Calculated properties

hybrid DFT (HSE06) gives a defect pair of phosphorus on the nitrogen site and lithium on the gallium site in wurtzite gallium nitride (charge -1, spin 1/2, about C3v symmetry, nucleus: N with 3 Ga at 1.89 to 1.90 Å and 1 Li at 1.96 Å, 3.1 Å from the atom with the most spin, mean of 3 alike) a ¹⁴N isotropic hyperfine coupling constant of 12.1 MHz, a ¹⁴N anisotropic hyperfine constant b (A∥ = a + 2b) of 4.34 MHz, an e²Qq/h (¹⁴N) of -1.83 MHz, an electric field gradient asymmetry parameter of 0.23, a spin density integrated over the atom's Voronoi cell of 0.084 electrons and an integrated s spin density inside the atomic PAW sphere of 0.005 electrons.

ωB97M-V//r²SCAN+rVV10 predicts that the ligand transfer F* + SiCl(CH3)3 → Cl* + SiF(CH3)3, which hands Cl to a top Zr atom (originally bonded to 5 F and 3 O) on fluorinated monoclinic ZrO2(-111), with 18.0 F per nm² (1.33 nm² cell) (remark: not checked against measurements; the starting site has a lower form; the surface is metastable, as it has a lower form) has an adsorption energy E_ads prior to reaction, with negative values for exothermic adsorption of -0.66 eV, a final-state energy before desorption, relative to the separated reactants of -0.66 eV and a ΔEr between separated reactants and separated products, surface in its lowest-lying structure found of 0.02 eV.

DFT (r2SCAN) gives a periodically ordered alloy containing 1 B_Al per 8 Al lattice sites in aluminum nitride [No. 186] (wurtzite structure, neutral Al7BN8 cell of symmetry P3m1, in tension along [0001], other stresses relaxed) (remark: the structure may change to another form before the highest stress) a max. B-N interatomic distance at max. stress (zero-strain neighbor list) of 3.23 Å and a max. Al-N interatomic distance at max. stress (zero-strain neighbor list) of 2.27 Å.

hybrid DFT (HSE06) gives interstitial Cl in amorphous In-Zn oxide (In:Zn = 2:1) (mean over sites) (remark: a learned potential made the glass; not checked against measurements; a lower hop is often missed; one hop doesn't show how mobile it is) a minimum hopping barrier Eb of Cl in charge state -1 of 1.38 eV.

DD-RSH-CAM predicts that interstitial Pd in GeAsSe [Pnna] (remark: a lower state may be missing; a further charge may be stable; this method missed its lab check) has a highest stable defect charge state of 2 e and a lowest thermodynamically stable charge state of 0.00 e.

r²SCAN+rVV10 with HSE06 band edges gives lanthanum on the bismuth site in rhombohedral bismuth selenide [No. 166] (remark: this method missed its lab check) an only stable charge state of 0.00 e.

HSE06 (partly with r²SCAN force constants) + T-matrix and Boltzmann transport gives carbon on the nitrogen site in β-silicon nitride (2c (on the threefold axis) N site, charge +1, C relaxed off the site, no free-carrier scattering, 1e20 defects/cm³, averaged over directions) (remark: the same calculation in r2SCAN missed its lab check on dopants that give free carriers; the defect's scattering is probably a little low; this method makes the pure crystal's conductivity far too high) a phonon thermal conductivity at 300 K with defect-induced force-constant changes but no mass difference of 140 W/mK.

DFT (r2SCAN) predicts that an O atom (bonded to 1 Ga and 3 Zn; to 1 Ga and 2 Zn without the defect; 3.74 Å from the defect) at an O vacancy holding two H (charge +2; as one H on metal and a hydroxyl; the missing O was bonded to 4 Zn; nearest metals Zn at 1.8 Å, Zn at 1.9 Å, Zn at 2.1 Å, Zn at 2.4 Å and Zn at 3.4 Å) in amorphous Ga-Zn oxide (Ga:Zn = 1:2) (remark: such values missed their lab check; a learned potential made the glass) has a nuclear quadrupole coupling constant C_Q of ¹⁷O of 3.69 MHz and a quadrupolar asymmetry parameter ηQ of 0.88.